DFT results

crystal & symmetry & case & theory & remark & result \\
\hline
rhombohedral KYbO₂ & R-3m & in the RbYbO₂ lattice & mBJ & doubtful & hole mass (harmonic mean over directions) 1.443 m_e \\
monoclinic Li₂CrBr₄ & C2/m & -0.8% biaxial strain parallel to (010) & HSE06 & - & hole mass (harmonic mean over directions) 2.300 m_e; largest spin moment on one atom 3.738 μB; energy relative to the unstrained cell 0.345 meV/atom; mean in-plane stress, positive in tension -0.271 GPa \\
cubic AgSbF₆ & Fm-3m & - & SCAN+rVV10 & - & formation energy -2.2 eV per atom \\
TaW2Rh & Fm-3m & - & PBEsol & - & lowest optical phonon at the zone centre (negative if imaginary) 111.3 cm⁻¹ \\
hexagonal WNb₂S₆ & P-6m2 & under 0.5 GPa & mTASK & - & density of states within about 0.2 eV of the Fermi level 0.539 states/eV per atom \\
Mg4GaPb & R-3m & - & MACE-MPA-0 (machine-learned potential) & - & volume 25 Å³ per atom \\
rhombohedral BaLa₂Co & R-3m & - & PBEsol & - & formation energy 0.0 eV per atom \\
cubic Pb₂NbIrO₆ & Fm-3m & - & BLYP & - & shear modulus (Hill average) 46.64 GPa; Young's modulus (Hill average) 127.8 GPa; elastic constant C11 271.0 GPa; elastic constant C12 111.3 GPa; elastic constant C44 32.03 GPa \\
rhombohedral In₂Al₃AsP₄ & R3m & +1.6% biaxial strain parallel to (0001) & MACE-MPA-0 (machine-learned potential) & - & energy relative to the unstrained cell 5.980 meV/atom; mean in-plane stress, positive in tension 2.506 GPa \\
trigonal TiWMn₄ & P-3m1 & - & HSE06 & - & volume 12 Å³ per atom \\
CBr3F3Ge & C2/m & - & HSE06+D3 & - & mean electron effective mass 1.75 electron masses \\
Rb2Pb2AsP & R3m & - & HSE06 & - & calculated smallest direct gap 0.911 eV; hole mass (harmonic mean over directions) 0.412 m_e \\
orthorhombic W₃RuN₄ & Fmm2 & - & r2SCAN & - & density 14.18 g/cm³; mean distance to the nearest neighbour 2.119 Å; lattice constant a 5.761 Å; lattice constant b 11.37 Å; lattice constant c 10.14 Å \\
orthorhombic V₃GeC & Cmcm & - & PBEsol & - & formation energy -0.6 eV per atom \\
orthorhombic WRu₆Si₅ & Cmmm & - & r2SCAN & - & elastic Debye temperature 432.2 K \\
orthorhombic FeSnPb & Ima2 & AFM stacking of FM (100) layers & r²SCAN+rVV10 & - & density of states within about 0.4 eV of the Fermi level 0.796 states/eV per atom; largest spin moment on one atom 2.696 μB \\